| Formula | Space group | Case | Theory | Remark | Result |
|---|---|---|---|---|---|
| FeCo2Ge2 | Pmma | - | optB86b-vdW | - | net magnetic moment 0.5 μB per atom |
| SrPb3TiVO8 | Amm2 | - | r2SCAN-L | doubtful: the gap is so narrow that the bands may be crossed or inverted | computed band gap 0.1 eV |
| LuCo3B2 | P6/mmm | substitutional Y impurity at the Lu site (YLu), on 1 of 6 sublattice sites | r²SCAN | - | lattice constant a 4.945 Å; lattice constant c 2.956 Å; mean distance from the doped site to its 20 nearest neighbours 2.891 Å; change in volume per atom 0.452 % |
| Nb4AlGeC2 | P-6m2 | neutral Ar at an interstitial site (Ar_i), 32-atom supercell, referenced to the pure elements | PET-MAD-S 1.6 (machine-learned potential) | - | formation energy 8.0 eV |
| ordered Ga0.5Al0.5P0.625As0.375 | Pmm2 | neutral native P interstitial (P_i), 32-atom simulation cell | HSE06 | - | computed widest gap near the Fermi level 0.453 eV; computed gap between filled and empty levels 0.000 eV |
| Ta2S | - | V substituting for Ta (13-fold site) in a sheet, 25% V | r2SCAN+D3(BJ)-ATM | doubtful: the moment doesn't fit the electron count, so bands are partly filled on this k-mesh | net spin moment of the cell 1.265 μB; largest spin moment on one atom 1.260 μB |
| Sb2SeTe2 | P-1 | - | r2SCAN+D3(BJ) | - | lattice constant a 4.198 Å; lattice constant b 11.10 Å; lattice constant c 11.29 Å |
| HfNAt | - | O substituting for N in a sheet, 1 in 8 | HSE06 | doubtful | work function 3.0 eV |